First-principles data

At the HISS level, Al₂Co₅Mo [R3̄m] (remark: doubtful: the run may have ended in a false, metastable or unconverged electronic or spin state) shows a magnetization M of 0.63 μ_B/atom.
According to MS0, VMoW₂Te₈ [P3m1] (+0.75% biaxial strain in the (0001) plane) has a magnetization M of 0.08 μ_B/atom.
At the r2SCAN+SOC level, Fe₂LaSi [P6₃/mmc] shows a magnetization M of 0.80 μ_B/atom.
At the vdW-DF level, MnNiSrGe₂ [I4̄m2] shows a magnetization M of 0.56 μ_B/atom.
At the r²SCAN level, Y2FeAu [P4/mmm] (remark: doubtful) shows a magnetization M of 0.49 μ_B/atom.
According to r²SCAN, Co₄Fe₃ [R3] has a magnetization M of 2.21 μ_B/atom.
At the HSE06 level, Ag₃CoSr₄ [R3̄m] (remark: not the ground state) shows a magnetization M of 0.24 μ_B/atom.
At the r²SCAN level, ferrous fluoride [I4/mmm] shows a magnetization M of 0.00 μ_B/atom. Measurements on FeF2 (amorphous) find a saturation moment per atom of 1.3 μB (film, approximate; saturated at high field, below 21 K, magnetization).
At the PBEsol+U level, FeRuBi₂O₆ [R3̄m] shows a magnetization M of 0.60 μ_B/atom.
According to LAK, CuPbF₄ [C2/m] has a magnetization M of 0.17 μ_B/atom.
At the TASK level, TiMnSb₂ [P3̄m1] shows a magnetization M of 1.20 μ_B/atom.
According to PBEsol, UPb [I41/amd] has a magnetization M of 1.38 μ_B/atom.